Simulation summary

At the optB88-vdW on rev-vdW-DF2 geometries level, an ordered monolayer of the carboxylic acid C13H10O2 (R-COOH → RCOO* + H*, R = biphenyl-4-yl, H* on a surface anion) on bare anatase TiO2(101) (5.17 molecules per nm², 2 per cell) (remark: not checked against measurements; protons moved, so the layer isn't quite the equation's product) shows a reaction energy per molecule relative to the uncoated surface and gas-phase molecules (negative = favorable) of -1.84 eV.
According to optB88-vdW on rev-vdW-DF2 geometries, an ordered monolayer of the alkyne C10H18 (R-C≡CH → RCC* + ½ H2, R = octyl) on clean Au(111) single-crystal surface (5.49 molecules per nm², 2 per cell) (remark: not checked against measurements; without the herringbone reconstruction) has a reaction energy per molecule relative to the uncoated surface and gas-phase molecules (negative = favorable) of -0.60 eV.
According to r2SCAN+rVV10 on rev-vdW-DF2 geometries, an ordered monolayer of the carboxylic acid C19H38O2 (R-COOH → RCOO* + ½ H2, R = octadecyl) on bare W(110) (4.72 molecules per nm², 1 per cell) (remark: not checked against measurements) has a reaction energy per molecule relative to the uncoated surface and gas-phase molecules (negative = favorable) of -3.76 eV and a φ (uncoated substrate) of 5.02 eV.
At the BEEF-vdW on rev-vdW-DF2 geometries level, an ordered monolayer of the alkyne C10H18 (R-C≡CH → RCC* + ½ H2, R = octyl) on bare Co(0001) (5.44 molecules per nm², 2 per cell) (remark: not checked against measurements) shows a reaction energy per molecule relative to the uncoated surface and gas-phase molecules (negative = favorable) of -1.61 eV and a φ (uncoated substrate) of 5.14 eV.
At the r2SCAN+rVV10 on rev-vdW-DF2 geometries level, an ordered monolayer of the phosphonic acid C6H7O3P (R-PO(OH)2 → RPO3* + H2, R = phenyl) on bare Cu(111) (5.21 molecules per nm², 2 per cell) (remark: not checked against measurements; includes a rearrangement of the surface; without spin, though the layer may be magnetic) shows a reaction energy per molecule relative to the uncoated surface and gas-phase molecules (negative = favorable) of -0.51 eV.
According to rev-vdW-DF2, an ordered monolayer of the carboxylic acid C7H6O2 (R-COOH → RCOO* + H*, R = phenyl, H* on a surface anion) on clean α-Al2O3(0001) surface (5.11 molecules per nm², 2 per cell) (remark: not checked against measurements) has a reaction energy per molecule relative to the uncoated surface and gas-phase molecules (negative = favorable) of -2.46 eV and an area-normalized reaction energy with respect to the uncoated substrate and the vapor (negative values favorable) of -12.6 eV/nm².
At the r2SCAN+rVV10 on rev-vdW-DF2 geometries level, an ordered monolayer of the carboxylic acid C9H18O2 (R-COOH → RCOO* + H*, R = octyl, H* on a surface anion) on clean (-111) surface of monoclinic HfO2 (4.58 molecules per nm², 2 per cell) (remark: not checked against measurements) shows a reaction energy per molecule relative to the uncoated surface and gas-phase molecules (negative = favorable) of -2.87 eV.
At the optB88-vdW on rev-vdW-DF2 geometries level, an ordered monolayer of the carboxylic acid C9H18O2 (R-COOH → RCOO* + ½ H2, R = octyl) on bare Ta(110) (3.72 molecules per nm², 2 per cell) (remark: not checked against measurements; a carboxylate has bent over, and binds through its carbon too) shows a reaction energy per molecule relative to the uncoated surface and gas-phase molecules (negative = favorable) of -4.31 eV.
According to BEEF-vdW on rev-vdW-DF2 geometries, an ordered monolayer of the thiol C4H10S (R-SH → RS* + H*, R = butyl, H* on a surface anion) on clean (001) surface of monoclinic WO3 (3.69 molecules per nm², 2 per cell) (remark: not checked against measurements; protons moved, so the layer isn't quite the equation's product) has a reaction energy per molecule relative to the uncoated surface and gas-phase molecules (negative = favorable) of -0.80 eV.
At the rev-vdW-DF2 level, an ordered monolayer of the thiol C12H26S (R-SH → RS* + ½ H2, R = dodecyl) on clean Ir(111) single-crystal surface (3.93 molecules per nm², 1 per cell) (remark: not checked against measurements; a thicker slab probably binds a little more strongly) shows a reaction energy per molecule relative to the uncoated surface and gas-phase molecules (negative = favorable) of -2.73 eV and an area-normalized reaction energy with respect to the uncoated substrate and the vapor (negative values favorable) of -10.7 eV/nm².
According to optB88-vdW on rev-vdW-DF2 geometries, an ordered monolayer of the thiol C8H18S (R-SH → RS* + ½ H2, R = octyl) on bare Mo(110) (3.58 molecules per nm², 1 per cell) (remark: not checked against measurements) has a reaction energy per molecule relative to the uncoated surface and gas-phase molecules (negative = favorable) of -3.31 eV.
At the optB88-vdW on rev-vdW-DF2 geometries level, an ordered monolayer of the silanetriol C2H8O3Si (O-H* + R-Si(OH)3 → O-Si(OH)2R* + H2O, R = ethyl) on β-Si3N4(0001) surface with 6.0 OH/nm² and 6.0 NH/nm² (2 molecules per nm², 1 per cell) (remark: not checked against measurements; the silanes aren't cross-linked) shows a reaction energy per molecule relative to the uncoated surface and gas-phase molecules (negative = favorable) of -0.96 eV.
According to r2SCAN+rVV10 on rev-vdW-DF2 geometries, an ordered monolayer of the thiol C12H26S (R-SH → RS* + H*, R = dodecyl, H* on a surface anion) on bare wurtzite ZnO(10-10) (3.98 molecules per nm², 2 per cell) (remark: not checked against measurements) has a reaction energy per molecule relative to the uncoated surface and gas-phase molecules (negative = favorable) of -2.91 eV.
At the optB88-vdW on rev-vdW-DF2 geometries level, an ordered monolayer of the amine C12H27N (R-NH2 → RNH2*, R = dodecyl) on clean Ru(0001) single-crystal surface (5.29 molecules per nm², 1 per cell) (remark: not checked against measurements) shows a reaction energy per molecule relative to the uncoated surface and gas-phase molecules (negative = favorable) of -2.29 eV.
According to BEEF-vdW on rev-vdW-DF2 geometries, an ordered monolayer of the thiol C12H26S (R-SH → RS* + H*, R = dodecyl, H* on a surface anion) on bare (10-10)-oriented AlN surface (3.24 molecules per nm², 1 per cell) (remark: not checked against measurements) has a reaction energy per molecule relative to the uncoated surface and gas-phase molecules (negative = favorable) of -3.65 eV.
At the r2SCAN+rVV10 on rev-vdW-DF2 geometries level, an ordered monolayer of the thiol C8H18S (R-SH → RS* + H*, R = octyl, H* on a surface anion) on bare (10-10)-oriented GaN surface (3.04 molecules per nm², 1 per cell) (remark: not checked against measurements) shows a reaction energy per molecule relative to the uncoated surface and gas-phase molecules (negative = favorable) of -3.59 eV.
According to r2SCAN+rVV10 on rev-vdW-DF2 geometries, an ordered monolayer of the carboxylic acid C3H6O2 (R-COOH → RCOO* + H*, R = ethyl, H* on a surface anion) on clean (-111) surface of monoclinic ZrO2 (4.51 molecules per nm², 2 per cell) (remark: not checked against measurements) has a reaction energy per molecule relative to the uncoated surface and gas-phase molecules (negative = favorable) of -2.20 eV.
At the r2SCAN+rVV10 on rev-vdW-DF2 geometries level, an ordered monolayer of C6H6O (R-OH → RO* + H*, R = phenyl, H* on a surface anion) on bare (111)-oriented Cu2O surface (3.23 molecules per nm², 1 per cell) (remark: not checked against measurements; a non-stoichiometric surface may be more stable; includes a rearrangement of the surface) shows a reaction energy per molecule relative to the uncoated surface and gas-phase molecules (negative = favorable) of -1.54 eV.